compound	space group	measured	functional	result
RhCa2SrO6	P21/c	-	r2SCAN	band gap pressure coefficient 3.4 meV/GPa; calculated band gap volume deformation potential -0.36 eV; calculated hydrostatic deformation potential of the lowest direct gap (dE/d ln V) -0.36 eV; volume dependence of the magnetic moment, ∂ln m/∂ln V 0.12; bulk modulus (K) 105 GPa
VCaF6	P-1	-	r2SCAN+U	band gap pressure coefficient 1.8 meV/GPa; calculated band gap volume deformation potential -0.01 eV; calculated hydrostatic deformation potential of the lowest direct gap (dE/d ln V) -0.49 eV; volume dependence of the magnetic moment, ∂ln m/∂ln V -0.01; bulk modulus (K) 5.0 GPa
C14H16FeN2O6	P21/c	-	r2SCAN+rVV10	band gap pressure coefficient -29.4 meV/GPa; calculated band gap volume deformation potential 0.55 eV; calculated hydrostatic deformation potential of the lowest direct gap (dE/d ln V) 0.23 eV; volume dependence of the magnetic moment, ∂ln m/∂ln V -0.04; bulk modulus (K) 18.8 GPa
ordered RuSb1.5As0.5	Pm	-	r2SCAN	band gap pressure coefficient -1.9 meV/GPa; calculated band gap volume deformation potential 0.25 eV; calculated hydrostatic deformation potential of the lowest direct gap (dE/d ln V) -0.82 eV; bulk modulus (K) 130 GPa
CuAg3S2	P1	-	r2SCAN	band gap pressure coefficient -31.6 meV/GPa; calculated band gap volume deformation potential 0.65 eV; bulk modulus (K) 20.6 GPa
Ca3Sr3As4P2	P-62m	-	r2SCAN+rVV10	band gap pressure coefficient 4.1 meV/GPa; calculated band gap volume deformation potential -0.20 eV; calculated hydrostatic deformation potential of the lowest direct gap (dE/d ln V) -0.84 eV; bulk modulus (K) 49.8 GPa
Mn4ZnF10	R-3m	-	r2SCAN+U	band gap pressure coefficient 3.4 meV/GPa; calculated band gap volume deformation potential -0.40 eV; calculated hydrostatic deformation potential of the lowest direct gap (dE/d ln V) -0.44 eV; volume dependence of the magnetic moment, ∂ln m/∂ln V 0.05; bulk modulus (K) 119 GPa
calcium oxide	P63/mmc	CaO (Fm-3m): bulk modulus 112 GPa (300 K, adiabatic)	r2SCAN	band gap pressure coefficient 1.5 meV/GPa; calculated band gap volume deformation potential -0.17 eV; calculated hydrostatic deformation potential of the lowest direct gap (dE/d ln V) -0.15 eV; bulk modulus (K) 115 GPa
InScMgS4	Imma	-	r2SCAN	band gap pressure coefficient 8.3 meV/GPa; calculated band gap volume deformation potential -0.63 eV; calculated hydrostatic deformation potential of the lowest direct gap (dE/d ln V) -0.63 eV; bulk modulus (K) 76.3 GPa
NbSr5N5	Pbcm	-	r2SCAN	band gap pressure coefficient 9.7 meV/GPa; calculated band gap volume deformation potential -0.76 eV; calculated hydrostatic deformation potential of the lowest direct gap (dE/d ln V) -0.83 eV; bulk modulus (K) 78.4 GPa
Rh2(SeO3)3	P63/m	-	r2SCAN	band gap pressure coefficient 28.5 meV/GPa; calculated band gap volume deformation potential -1.11 eV; calculated hydrostatic deformation potential of the lowest direct gap (dE/d ln V) -1.16 eV; bulk modulus (K) 38.9 GPa
RuBi12O20	I23	-	r2SCAN	band gap pressure coefficient 57.0 meV/GPa; calculated band gap volume deformation potential -3.38 eV; calculated hydrostatic deformation potential of the lowest direct gap (dE/d ln V) -3.84 eV; bulk modulus (K) 59.3 GPa
Ag6RuF12	R-3	-	r2SCAN	band gap pressure coefficient 2.2 meV/GPa; calculated band gap volume deformation potential -0.11 eV; calculated hydrostatic deformation potential of the lowest direct gap (dE/d ln V) -0.21 eV; volume dependence of the magnetic moment, ∂ln m/∂ln V 0.39; bulk modulus (K) 48.9 GPa
VCuS2	P63/mmc	-	r2SCAN	band gap pressure coefficient -18.4 meV/GPa; calculated band gap volume deformation potential 1.10 eV; volume dependence of the magnetic moment, ∂ln m/∂ln V 5.79; bulk modulus (K) 59.8 GPa
Ti3Ac2K2O10	I4/mmm	-	r2SCAN	band gap pressure coefficient -5.9 meV/GPa; calculated band gap volume deformation potential 0.65 eV; calculated hydrostatic deformation potential of the lowest direct gap (dE/d ln V) 0.58 eV; bulk modulus (K) 111 GPa
SrCaAuP	F-43m	-	r2SCAN	band gap pressure coefficient -17.6 meV/GPa; calculated band gap volume deformation potential 0.94 eV; bulk modulus (K) 53.5 GPa
silver hexafluoroarsenate	R-3	-	r2SCAN	band gap pressure coefficient -17.9 meV/GPa; calculated band gap volume deformation potential 0.30 eV; calculated hydrostatic deformation potential of the lowest direct gap (dE/d ln V) 0.30 eV; bulk modulus (K) 16.7 GPa
C6H6I2N2O	P-1	-	r2SCAN+rVV10	band gap pressure coefficient -38.9 meV/GPa; calculated band gap volume deformation potential 0.48 eV; calculated hydrostatic deformation potential of the lowest direct gap (dE/d ln V) 0.68 eV; bulk modulus (K) 12.4 GPa
MoMnBaO6	P312	-	r2SCAN+U	band gap pressure coefficient 11.2 meV/GPa; calculated band gap volume deformation potential -1.05 eV; calculated hydrostatic deformation potential of the lowest direct gap (dE/d ln V) -1.09 eV; volume dependence of the magnetic moment, ∂ln m/∂ln V 0.31; bulk modulus (K) 93.9 GPa
AuNaI6	P-1	-	r2SCAN+rVV10	band gap pressure coefficient -43.3 meV/GPa; calculated band gap volume deformation potential 0.30 eV; calculated hydrostatic deformation potential of the lowest direct gap (dE/d ln V) -0.37 eV; bulk modulus (K) 7.0 GPa
C8H16Mn3N6O16	P-1	-	r2SCAN+U+rVV10	band gap pressure coefficient -152 meV/GPa; calculated band gap volume deformation potential 3.84 eV; calculated hydrostatic deformation potential of the lowest direct gap (dE/d ln V) 4.04 eV; volume dependence of the magnetic moment, ∂ln m/∂ln V 0.01; bulk modulus (K) 25.3 GPa
ordered Hg0.5Cd0.5S2C2N2	I-4	-	r2SCAN	band gap pressure coefficient -80.6 meV/GPa; calculated band gap volume deformation potential 0.61 eV; calculated hydrostatic deformation potential of the lowest direct gap (dE/d ln V) 1.57 eV; bulk modulus (K) 7.6 GPa
Mn(SO4)F	P-1	-	r2SCAN+U	band gap pressure coefficient -8.5 meV/GPa; calculated band gap volume deformation potential 0.41 eV; calculated hydrostatic deformation potential of the lowest direct gap (dE/d ln V) -0.44 eV; volume dependence of the magnetic moment, ∂ln m/∂ln V 0.10; bulk modulus (K) 48.0 GPa
lanthanum fluoride	P63/mmc	LaF3 (phase not stated): bulk modulus 160.5 GPa (high-pressure phase)	r2SCAN	band gap pressure coefficient 42.5 meV/GPa; calculated band gap volume deformation potential -5.18 eV; calculated hydrostatic deformation potential of the lowest direct gap (dE/d ln V) -5.17 eV; bulk modulus (K) 122 GPa
TiMn3O8	P63mc	-	r2SCAN+U	band gap pressure coefficient 22.4 meV/GPa; calculated band gap volume deformation potential -3.29 eV; calculated hydrostatic deformation potential of the lowest direct gap (dE/d ln V) -3.95 eV; volume dependence of the magnetic moment, ∂ln m/∂ln V 0.49; bulk modulus (K) 147 GPa
BaSbO3	C2/m	-	r2SCAN	band gap pressure coefficient -2.4 meV/GPa; calculated band gap volume deformation potential 0.32 eV; calculated hydrostatic deformation potential of the lowest direct gap (dE/d ln V) 0.00 eV; bulk modulus (K) 136 GPa
Bi2ZnSr2	Cmc21	-	r2SCAN+rVV10	band gap pressure coefficient 79.4 meV/GPa; calculated band gap volume deformation potential -2.45 eV; calculated hydrostatic deformation potential of the lowest direct gap (dE/d ln V) -2.45 eV; bulk modulus (K) 30.9 GPa
Ca5Se4S	Immm	-	r2SCAN+rVV10	band gap pressure coefficient -43.8 meV/GPa; calculated band gap volume deformation potential 2.43 eV; calculated hydrostatic deformation potential of the lowest direct gap (dE/d ln V) 2.04 eV; bulk modulus (K) 55.5 GPa
KGe2V3O9	P63/mmc	-	r2SCAN+U	band gap pressure coefficient -4.7 meV/GPa; calculated band gap volume deformation potential 0.49 eV; calculated hydrostatic deformation potential of the lowest direct gap (dE/d ln V) 0.46 eV; volume dependence of the magnetic moment, ∂ln m/∂ln V 0.18; bulk modulus (K) 105 GPa
BaTeSe3	P21/m	-	r2SCAN+rVV10	band gap pressure coefficient -58.3 meV/GPa; calculated band gap volume deformation potential 1.38 eV; calculated hydrostatic deformation potential of the lowest direct gap (dE/d ln V) 1.38 eV; bulk modulus (K) 23.7 GPa
C7H14CuN4S2	P21	-	r2SCAN+rVV10	band gap pressure coefficient 12.7 meV/GPa; calculated band gap volume deformation potential -0.17 eV; calculated hydrostatic deformation potential of the lowest direct gap (dE/d ln V) -0.19 eV; bulk modulus (K) 13.7 GPa
K5Te3	I4/m	-	r2SCAN+rVV10	band gap pressure coefficient -78.7 meV/GPa; calculated band gap volume deformation potential 1.42 eV; calculated hydrostatic deformation potential of the lowest direct gap (dE/d ln V) 1.01 eV; bulk modulus (K) 18.0 GPa